Computed values

We ran r2SCAN+rVV10 on AgSn2Sb (R-3m) and found that its λ at the reflectance dip is 620 nm and its R_min at the reflectivity dip is 79 %.